Relaxed structures from a DFT study of hexafluorobutadiene adsorbed on bare hexagonal La2O3(0001)

They can include metastable forms and reference structures, such as a clean host or a free molecule. Learned potentials proposed many of the starting structures, and made any amorphous part.

A slab (C4F6La36O54), relaxed in r2SCAN+rVV10 with the first 45 atoms held:
100
Lattice="11.7859 0 0 -5.893 10.2069 0 0 0 31" pbc="T T F"
O 1.963 1.134 5
O 5.891 1.134 5
O 9.82 1.134 5
O -0.001 4.536 5
O 3.927 4.536 5
O 7.856 4.536 5
O -1.966 7.938 5
O 1.963 7.938 5
O 5.891 7.938 5
La -0.001 2.267 5.603
La 3.928 2.267 5.603
La 7.856 2.267 5.603
La -1.965 5.67 5.603
La 1.963 5.67 5.603
La 5.892 5.67 5.603
La -3.93 9.072 5.603
La -0.001 9.072 5.603
La 3.928 9.072 5.603
O 3.926 0 7.106
O 7.855 0 7.106
O 11.784 0 7.106
O 1.962 3.402 7.106
O 5.891 3.402 7.106
O 9.819 3.402 7.106
O -0.002 6.805 7.106
O 3.926 6.805 7.106
O 7.855 6.805 7.106
La 1.96 1.131 8.585
La 5.888 1.131 8.585
La 9.817 1.131 8.585
La -0.005 4.533 8.585
La 3.924 4.533 8.585
La 7.853 4.533 8.585
La -1.969 7.936 8.585
La 1.96 7.936 8.585
La 5.888 7.936 8.585
O -0.004 2.265 9.241
O 3.924 2.265 9.241
O 7.853 2.265 9.241
O -1.968 5.668 9.241
O 1.96 5.668 9.241
O 5.889 5.668 9.241
O -3.933 9.07 9.241
O -0.004 9.07 9.241
O 3.924 9.07 9.241
O 9.832 1.09 11.049
O -0.025 4.556 10.991
O 7.903 4.575 10.968
O -1.964 7.891 10.99
O 5.853 7.933 11.015
O 5.859 1.132 11.1
O 1.978 1.154 11.115
O 3.915 4.538 11.084
O 1.968 7.931 11.054
La -0.026 2.303 11.68
La 3.938 2.296 11.729
La 7.865 2.31 11.706
La -1.961 5.657 11.686
La 1.927 5.654 11.693
La 5.93 5.652 11.685
La -3.932 9.035 11.7
La -0.03 9.046 11.685
La 3.926 9.06 11.673
O 9.818 3.328 13.118
O 6.243 3.618 13.086
O 1.698 3.523 13.155
O -0.022 6.861 13.19
O 1.894 10.203 13.233
O 3.974 6.767 13.28
O 7.767 6.93 13.275
O -2.093 9.821 13.255
O -5.785 10.069 13.283
O 4.029 2.331 14.214
La 1.957 1.239 14.534
La 5.946 1.05 14.705
La 9.802 1.117 14.693
La 0.007 4.484 14.722
La 7.801 4.504 14.739
La 3.893 4.611 14.705
La -1.874 7.867 14.693
La 1.938 7.933 14.695
La 5.769 7.863 14.684
O -1.964 5.606 15.168
O -0.024 2.216 15.263
O 7.853 2.226 15.33
O 1.941 5.686 15.306
O 3.889 9.061 15.271
O 5.832 5.645 15.37
O 0.015 9.028 15.359
O -3.957 9.186 15.79
F 2.827 2.78 16.733
C 3.356 1.41 16.789
F 4.751 1.692 16.993
C -3.956 8.86 17.04
F -3.054 7.761 17.238
F 6.592 8.276 17.382
C 2.87 0.834 18.043
C -3.634 9.851 18.129
F 3.081 1.501 19.191
F -3.966 9.386 19.331

A slab (C4F6La36O54), relaxed in r2SCAN+rVV10 with the first 45 atoms held:
100
Lattice="11.7859 0 0 -5.893 10.2069 0 0 0 31" pbc="T T F"
O 1.963 1.134 5
O 5.891 1.134 5
O 9.82 1.134 5
O -0.001 4.536 5
O 3.927 4.536 5
O 7.856 4.536 5
O -1.966 7.938 5
O 1.963 7.938 5
O 5.891 7.938 5
La -0.001 2.267 5.603
La 3.928 2.267 5.603
La 7.856 2.267 5.603
La -1.965 5.67 5.603
La 1.963 5.67 5.603
La 5.892 5.67 5.603
La -3.93 9.072 5.603
La -0.001 9.072 5.603
La 3.928 9.072 5.603
O 3.926 0 7.106
O 7.855 0 7.106
O 11.784 0 7.106
O 1.962 3.402 7.106
O 5.891 3.402 7.106
O 9.819 3.402 7.106
O -0.002 6.805 7.106
O 3.926 6.805 7.106
O 7.855 6.805 7.106
La 1.96 1.131 8.585
La 5.888 1.131 8.585
La 9.817 1.131 8.585
La -0.005 4.533 8.585
La 3.924 4.533 8.585
La 7.853 4.533 8.585
La -1.969 7.936 8.585
La 1.96 7.936 8.585
La 5.888 7.936 8.585
O -0.004 2.265 9.241
O 3.924 2.265 9.241
O 7.853 2.265 9.241
O -1.968 5.668 9.241
O 1.96 5.668 9.241
O 5.889 5.668 9.241
O -3.933 9.07 9.241
O -0.004 9.07 9.241
O 3.924 9.07 9.241
O 1.976 1.082 10.97
O 0.042 4.566 11.04
O 3.863 4.564 11.036
O -2.011 7.941 11.002
O 1.954 7.903 11.046
O 5.95 7.955 10.985
O 5.907 1.136 11.076
O 9.767 1.159 11.111
O 7.875 4.492 11.105
La 3.964 9.02 11.641
La 0.05 2.263 11.687
La 3.889 2.281 11.692
La 7.809 2.27 11.693
La -1.931 5.688 11.7
La 5.856 5.674 11.723
La -0.034 9.029 11.666
La -3.932 9.094 11.694
La 1.959 5.688 11.756
O -0.237 6.919 13.108
O 4.198 7.007 13.091
O 3.942 0.031 13.207
O -0.047 0.086 13.207
O 1.934 3.033 13.213
O 5.609 3.51 13.169
O 1.986 10.021 13.175
O -1.525 3.391 13.332
O 7.849 6.705 13.268
La 9.731 1.026 14.396
O 1.996 5.75 14.452
La 5.859 1.066 14.578
La 1.973 8.042 14.617
O 7.838 2.317 14.703
La 0.017 4.541 14.75
La -1.955 7.936 14.707
La 5.866 7.931 14.725
La 2.07 1.183 14.849
La 3.923 4.401 14.805
La 7.851 4.653 14.767
O -3.93 9.094 15.242
O 0.013 9.059 15.326
O 3.91 9.108 15.323
O 4.071 2.136 15.392
O -1.919 5.691 15.374
O 5.862 5.653 15.41
O -0.327 2 15.895
F 1.823 3.563 16.046
C -0.297 1.76 17.156
F 8.818 3.472 17.311
F 6.839 1.664 17.438
F 0.909 1.353 17.619
C 8.095 1.322 17.667
C 9.123 2.17 17.655
F 8.196 0.05 17.952
C 10.468 1.839 18.036
F 10.689 1.535 19.344

A slab (C4F6La36O54), relaxed in r2SCAN+rVV10 with the first 45 atoms held:
100
Lattice="11.7859 0 0 -5.893 10.2069 0 0 0 31" pbc="T T F"
O 1.963 1.134 5
O 5.891 1.134 5
O 9.82 1.134 5
O -0.001 4.536 5
O 3.927 4.536 5
O 7.856 4.536 5
O -1.966 7.938 5
O 1.963 7.938 5
O 5.891 7.938 5
La -0.001 2.267 5.603
La 3.928 2.267 5.603
La 7.856 2.267 5.603
La -1.965 5.67 5.603
La 1.963 5.67 5.603
La 5.892 5.67 5.603
La -3.93 9.072 5.603
La -0.001 9.072 5.603
La 3.928 9.072 5.603
O 3.926 0 7.106
O 7.855 0 7.106
O 11.784 0 7.106
O 1.962 3.402 7.106
O 5.891 3.402 7.106
O 9.819 3.402 7.106
O -0.002 6.805 7.106
O 3.926 6.805 7.106
O 7.855 6.805 7.106
La 1.96 1.131 8.585
La 5.888 1.131 8.585
La 9.817 1.131 8.585
La -0.005 4.533 8.585
La 3.924 4.533 8.585
La 7.853 4.533 8.585
La -1.969 7.936 8.585
La 1.96 7.936 8.585
La 5.888 7.936 8.585
O -0.004 2.265 9.241
O 3.924 2.265 9.241
O 7.853 2.265 9.241
O -1.968 5.668 9.241
O 1.96 5.668 9.241
O 5.889 5.668 9.241
O -3.933 9.07 9.241
O -0.004 9.07 9.241
O 3.924 9.07 9.241
O 7.832 4.516 10.937
O 5.815 1.139 10.986
O 3.932 4.535 10.951
O -1.907 7.904 11.007
O 5.862 7.936 10.998
O 1.958 1.135 11.079
O 1.987 7.967 11.126
O 0.002 4.547 11.185
O 9.865 1.103 11.329
La 0.066 2.29 11.736
La 3.92 2.316 11.673
La 7.765 2.295 11.743
La -2.083 5.66 11.678
La 2.044 5.665 11.662
La 5.913 5.666 11.697
La -3.887 8.986 11.693
La -0.016 9.109 11.721
La 3.972 9.001 11.774
O 2.188 3.541 13.052
O 7.856 6.663 13.061
O 5.849 3.475 13.211
O 9.412 3.581 13.242
O 4.114 6.589 13.228
O 7.377 0.284 13.264
O -0.004 6.986 13.361
O -5.363 9.728 13.376
O -2.138 9.971 13.429
O -0.035 2.354 14.322
O 3.709 9.169 14.333
La 0.002 4.677 14.436
La 3.821 4.465 14.629
La 1.889 1.084 14.702
La 9.693 1.273 14.652
La 7.93 4.654 14.813
La 1.81 7.917 14.795
La 5.708 8.066 14.814
La 5.878 1.153 14.878
La -1.915 7.924 14.878
O 3.815 2.248 15.266
O -1.8 5.619 15.335
O 1.905 5.646 15.265
O 7.843 2.352 15.495
F 5.704 5.544 15.612
O -0.011 9.065 15.57
F -4.024 7.063 15.75
F 11.552 0.168 15.926
O -3.446 9.506 16.453
O 4.046 7.634 16.887
C -4.241 9.325 17.417
C 6.745 8.3 17.739
C 4.618 7.124 17.826
F 1.501 0.198 18.227
C 5.989 7.377 18.263
F 3.97 6.233 18.567
F 6.388 6.517 19.241
